1T-TaS2 [P-3m1], sheet, 4 layers by LDA -> electronic density of states near the Fermi level (within about 0.2 eV) 0.486 states/eV per atom
LaTe2(100) surface [Pma2], 6.8 Å film by MACE-MPA-0 (machine-learned potential) (remark: doubtful) -> surface energy γ 0.66 J m⁻²
Fe2Co2PtNi(110) surface [P4/mmm], 4.1 Å film by PBE -> WF 4.83 eV
Rh3Te4(110) surface [C2/m], 7.6 Å film by PBEsol -> electronic density of states near the Fermi level (within about 0.2 eV) 0.605 states/eV per atom
MoRu [P-6m2], Mo_Ru⁰ center, under +1.2% of biaxial strain in the (0001) plane, 36-atom cell by PBEsol -> electronic density of states near the Fermi level (within about 0.4 eV) 1.007 states/eV per atom
CdZnSSe [R3m], Ga_Zn center, 1 in 7 by PBE -> ΔE_sub 0.94 eV
BaSr3F4Cl4 [I4mm] by PBE -> atomic volume 21.4 A^3/atom
rock salt HfN [Fm-3m], C_N center, 1 in 16 by PBE -> ΔE_sub 0.95 eV
NbTaC2(110) surface [P4/mmm], 4.4 Å film by PBE -> surface energy γ 1.73 J m⁻²
HfZrTi2O8 [P2] by PBE -> formation enthalpy -3.27 eV per atom
wurtzite AlP [P63mc] by r2SCAN -> atomic volume 20.6 A^3/atom
LaPd2Sb2 [P4/nmm] by WC -> electronic density of states near the Fermi level (within about 0.4 eV) 0.403 states/eV per atom